{"formula": "gaseous Si(OSiH3)⁻", "case": "triplet, anion of: (siloxo)silicon", "xc": "PBE0-D3(BJ)//ωB97X-D3(BJ)", "remark": "the singlet is spin-contaminated, so the true gap is probably about twice this", "triplet-to-singlet electronic energy change [eV]": 0.20}
{"formula": "Mo(CO)5⁻ + PH3⁺ ion-pair channel of gas-phase Mo(CO)5(PH3) under electron impact", "xc": "r2SCAN-D4//ωB97X-D3(BJ)", "remark": "not checked against measurements", "thermodynamic threshold energy at 0 K [eV]": 8.92}
{"formula": "anatase TiO2 with 1 Ga for Ti and 1 interstitial H in 16 formula units", "case": "lowest arrangement found, stress-free, space group P1", "xc": "r2SCAN+rVV10", "remark": "not checked against measurements", "shortest lattice parameter [Å]": 3.774, "intermediate lattice parameter [Å]": 3.780, "largest lattice constant [Å]": 9.546, "formula-unit volume [Å3]": 34.04, "maximum atomic displacement from ideal positions [Å]": 0.38}
{"formula": "Cl substituting for Si at the (101) twin boundary in C54 TiSi2", "case": "substituting for Si 2.0 Å from the boundary plane, one solute atom per 0.80 nm², with a the shortest axis and c the longest", "xc": "r²SCAN", "remark": "not checked against measurements", "energy of the segregated solute minus that of the solute on a substitutional site in bulk TiSi2 [eV]": 0.35}
{"formula": "gaseous AlH(NMe3)⁻", "case": "doublet, in loosely held pieces, anion of: hydrido(trimethylamine)aluminium", "xc": "ωB97X-D3(BJ)", "remark": "more diffuse functions might bind the anion more; the ion is at best metastable", "zero point energy (ZPE) [eV]": 3.419}
{"formula": "gaseous GePhCl3⁻", "case": "doublet, anion of: trichloro(phenyl)germane", "xc": "ωB97X-D3(BJ)", "largest Cl–Ge–Cl bond angle [°]": 153}
{"formula": "TaC (tantalum carbide)", "sg": "Fm-3m, cubic", "case": "dissolved Al, rich conditions defined by equilibrium with the elemental solids or by vacancy formation energies falling to zero, other intermetallic or compound phases disregarded", "xc": "r²SCAN", "remark": "not checked against measurements", "equilibrium activation energy for diffusion by the interstitial mechanism, relative to its most stable site (Ta-rich limit) [eV]": 9.91, "equilibrium activation energy for diffusion by the interstitial mechanism, relative to its most stable site (C-rich limit) [eV]": 10.54}
{"formula": "O-deficient site (V_O) with added H close to the a-HfO2/a-InGa3Zn2O8 interface", "case": "at a depth of 0.7 Å in amorphous InGa3Zn2O8 from interface 1", "xc": "HSE06", "remark": "one site in one model; a nearby site is lower; a lower state of another sort isn't counted; a lower structure may be missing; the passivant doesn't stay bonded at the defect; its depth differs with its charge; not checked against measurements", "hydrogen binding energy (positive when bound, relative to the free atom) for E_F at the top of the valence band of amorphous InGa3Zn2O8 [eV]": 5.92, "energy required to remove the H atom to a free atom, with the Fermi level at midgap of amorphous InGa3Zn2O8 [eV]": 4.49, "hydrogen binding energy (positive when bound, relative to the free atom) for E_F at the bottom of the conduction band of amorphous InGa3Zn2O8 [eV]": 3.06}
{"formula": "gaseous TiOCl", "case": "name: chlorooxotitanium", "xc": "ωB97X-D3(BJ)", "Hirshfeld charge of the titanium atom [e]": 0.76, "Hirshfeld charge of the oxygen atom [e]": -0.45, "Hirshfeld charge of the chlorine atom [e]": -0.31, "unpaired spin population on titanium from Hirshfeld analysis": 1.04, "unpaired spin population on oxygen from Hirshfeld analysis": -0.05, "unpaired spin population on chlorine from Hirshfeld analysis": 0.01}
{"formula": "InGaZnO4 (IGZO)", "sg": "P2/m, monoclinic", "case": "native oxygen interstitial, chemically ordered cations, lowest-energy relaxed structure in each charge state", "xc": "r²SCAN", "remark": "not checked against measurements", "relaxation volume ΔV_rel of the +1 charge state, Fermi energy at the valence band edge [Å3]": 13.4, "relaxation volume (charge state +1, electron reservoir at the CBM) [Å3]": 16.5}
{"formula": "gas-phase electron-impact dissociative ionization GeCl2Br2 + e⁻ → Cl⁺ + GeClBr2 + 2e⁻", "xc": "B2GP-PLYP-D3(BJ)//ωB97X-D3(BJ)", "remark": "not checked against measurements", "thermodynamic threshold energy at 0 K [eV]": 16.55}
{"formula": "anatase cell of 8 TiO2 units in which scandium replaces 4 of the titanium atoms and 2 oxygen atoms are missing", "case": "lowest-energy arrangement identified, zero stress, space group C2/m, ideal anatase setting with a ≤ b, monodomain, clamped (constant-strain) response at 0 K", "xc": "r2SCAN+rVV10 with PBEsol's Born charges and ε∞", "remark": "this method missed its lab check; the anatase cell is partly reconstructed", "c-axis large-signal dielectric constant κ for a ±1 MV/cm field swing": 17.3, "induced polarization along c at 1 MV/cm [μC cm⁻²]": 1.45, "volumetric capacitive energy density at 1 MV cm⁻¹ along c [J/cm³]": 0.73}
{"formula": "Al on In's site with added H near the interface of amorphous Al2O3 on amorphous In3GaZn2O8", "case": "0.1 Å into the amorphous Al2O3 from interface 1", "xc": "HISS", "remark": "one site in one model; includes a wider rearrangement of the stack; its depth differs with its charge; the same calculation in HSE06 missed its lab check", "(+3/+1) charge transition level above the a-In3GaZn2O8 VBM [eV]": 1.23}
{"formula": "monoclinic hafnium oxide", "case": "arsenic substituting for oxygen, oxygen site having 3 hafnium neighbours, mean distance 2.08 Å, excess of spin-up over spin-down worth 1 μB at charge 0 and 0 μB at charge -1", "xc": "HISS", "remark": "one charge is never the lowest (negative U); the host also self-traps holes; such barriers missed their lab check, and real ones can be far lower", "Marcus barrier height for hole trapping at the defect with charge -1 [eV]": 2.39}
{"formula": "perovskite SrTiO3 with 2 Ga substituting for Ti and 1 O vacancy per 4 formula units", "case": "lowest arrangement found, stress-free, space group Amm2, pseudocubic axes a ≤ b ≤ c, single domain at 0 K and fixed strain", "xc": "LDA", "remark": "the same calculation in r2SCAN+rVV10 missed its lab check; its symmetry isn't settled; omits the quantum motion that keeps real SrTiO3 non-polar", "effective k value along b over ±1 MV/cm": 62.2, "change in polarization along b on applying 1 MV/cm [μC cm⁻²]": 5.42, "stored energy density ∫E dP from 0 to 1 MV/cm along b [J/cm³]": 2.67}
{"formula": "Mo at the Σ11 (113)[1-10] symmetric tilt grain boundary in fcc Cu", "case": "replacing Cu, 4.72 solute atoms per nm²", "xc": "r²SCAN", "minimum Mo-Cu internuclear distance [Å]": 2.54, "Mo solute Bader net charge [e]": 0.58, "expansion normal to the boundary relative to the clean boundary [Å]": 0.14}